First-principles data

When cubic perovskite BaTiO3 (-1.2% biaxial strain in the (001) plane) is calculated with GW (G0W0 from PBE), the computed bandgap is 3.03 eV. In experiments on unstrained BaTiO3 (Pm-3m), the band gap is 3.41 eV (thermal gap from high-temperature equilibrium conductivity (above 600 C), conductivity minimum vs PO2).
When In2Ga2SbBi3 (space group Pm) is calculated with DFT (PBE), the computed bandgap is 0.00 eV.
We ran DFT (PBE) on FeRhPdNi (space group Pmmm) and found that its computed bandgap is 0.00 eV.
We ran hybrid DFT (HSE06) on SrTiO2Se (space group Pmm2) and found that its computed bandgap is 2.27 eV.
We ran HSE06@PBE on Na2PtO2 (space group Immm) (+2.4% biaxial strain in the (001) plane) and found that its computed bandgap is 2.91 eV.
When a sheet of WMoSe4 is calculated with revTPSS, the computed bandgap is 1.61 eV.
We ran GLLB-SC on Tl2Ga2SeTe3 (space group Fmm2) (remark: doubtful: the k-points may have missed a band edge, or a crossing of bands) and found that its computed bandgap is 0.91 eV.
When hexagonal BN (-1.5% biaxial strain in the (0001) plane) is calculated with GLLB-SC, the computed bandgap is 6.49 eV. In the lab, unstrained BN (hexagonal, P63/mmc) shows a band gap of 6.0 eV (direct).
When a sheet of AgPb4O4Cl is calculated with r²SCAN+rVV10, the computed bandgap is 3.17 eV.
When MnCoPd3Ni3 (space group P-4m2) (+0.5% biaxial strain in the (001) plane) is calculated with DFT (PBE), the computed bandgap is 0.00 eV.
We ran DFT (r2SCAN) on 4H-SiC (started as P63mc) and found that its computed bandgap is 2.61 eV. Measurements on SiC (P63mc) find a band gap of 3.26 eV (4H, indirect).
When MgZnNBr (space group R3m) is calculated with PBE+D3(BJ), the computed bandgap is 1.18 eV.